First-principles data

Compound & Space group & Method & Heat of formation [eV per atom] \\
\hline
Fe$_5$Ni$_2$ & C2/m & DFT (r2SCAN) & -0.03 \\